Crystal	Symmetry	Case	Functional	Remark	Substitutional energy [eV]
stannite Cu2CdSiTe4	I-42m	Co substituting for Cd, 1 in 4	PBEsol	-	1.49
B-type Sc2O3	C2/m	vanadium on the Sc site (site 3 of 3), 1/12 substitution	r2SCAN	-	3.02
TiPt2Se3Te3	P3m1	P on the Te site (site 1 of 3), 1/12 substitution	r2SCAN+D3(BJ)	-	0.58
B2 ScRu	Pm-3m	Mn on the Sc site, 1/16 substitution	PBEsol	-	1.23
geikielite (MgTiO3)	-	Si on the Mg site, 1/8 substitution	SevenNet-0+D3(BJ) (machine-learned potential)	-	2.47
Ag3CuIn4Te8	P-4	Bi substituting for Te (next to 1 Ag, 1 Cu and 2 In), 1 in 16	r2SCAN	-	1.36
K2ScBiTe4	P2/m	Sn on the Bi site, 1/4 substitution	r2SCAN+rVV10	-	0.42
ordered InAs0.875Sb0.125	R3	Se on the As site (site 2 of 3), 1/14 substitution	r2SCAN+SOC	doubtful: it includes the strain energy of another functional's geometry	-0.17
LuF3	Pm-3m	S on the F site, 1/24 substitution	SevenNet-l3i5 (machine-learned potential)	-	6.19
BaMgAu	P-6m2	K on the Ba site, 1/8 substitution	r2SCAN+SOC	-	0.86
RbF2	I4/mmm	Cs substituting for Rb, 1 in 8	r2SCAN+D3(BJ)+SOC	-	-0.27
Tl2PdFBr3	Amm2	S on the Br site (site 1 of 2), 1/12 substitution	HSE06	doubtful: it includes the strain energy of another functional's geometry	2.06